Simulation summary

compound	space group	system	theory	remark	result
delafossite CuScO2	R-3m	O vacancy	r2SCAN with HSE06 band edges	further charges may be stable	ZPL position for electron capture by a center of charge +1 2.41 eV; Franck–Condon relaxation energy on electron trapping by the +1 charge state 0.55 eV; mean energy of the phonons coupled to electron capture by a center of charge +1 39 meV; lower bound on the HR factor for electron capture at charge +1 14.3; classical CC-diagram barrier to nonradiative electron trapping by a defect of charge +1 1.56 eV; Eem (radiative e⁻ capture, initial charge +1) 1.86 eV
trigonal tellurium	P3₁21	O on a lattice site, in the growth that favours it most	r2SCAN+rVV10 with HSE06 band edges	-	ΔHf (EF = E_VBM + Eg/2) 1.43 eV
monoclinic GaTe	C2/m	Se on Te's site, site 4i at 0.34 0 0.32, in the growth that favours it most	r2SCAN+rVV10 with HSE06 band edges	-	defect formation energy at the valence band maximum (q = 0) 0.09 eV
Cu₂CdGeTeS₃	Cm	self-localized electron	r²SCAN	no self-trapped carrier was found	trapping energy E_trap 0.00 eV
BaPd(SO₄)₂	C2/m	K replacing Ba	r2SCAN with HSE06 band edges	further charges may be stable	ZPL position for electron capture by a center of charge 0 1.96 eV; Franck–Condon relaxation energy on electron trapping by the 0 charge state 0.62 eV; mean energy of the phonons coupled to electron capture by a center of charge 0 105 meV; lower bound on the HR factor for electron capture at charge 0 6.0; classical CC-diagram barrier to nonradiative electron trapping by a defect of charge 0 0.71 eV; Eem (radiative e⁻ capture, initial charge 0) 1.34 eV
Sr2ScSbO6	P21/c	Mg on Sc's site	r2SCAN with HSE06 band edges	-	ZPL position for electron capture by a center of charge 0 4.81 eV; Franck–Condon relaxation energy on electron trapping by the 0 charge state 1.07 eV; mean energy of the phonons coupled to electron capture by a center of charge 0 56 meV; lower bound on the HR factor for electron capture at charge 0 19.3; classical CC-diagram barrier to nonradiative electron trapping by a defect of charge 0 3.25 eV; Eem (radiative e⁻ capture, initial charge 0) 3.74 eV
Sr2ZnMoO6	I4/m	Li on Zn's site, in the growth that favours it most	r2SCAN with HSE06 band edges	-	ΔHf (EF = E_VBM + Eg/2) 0.02 eV
Sb16Te3	R-3m	(10-14) surface, ending in Sb over Sb, Sb, Sb and Te	r2SCAN+rVV10	-	surface energy averaged over both terminations 0.48 J m⁻²; directionally averaged mean tensile surface stress f 1.0 N/m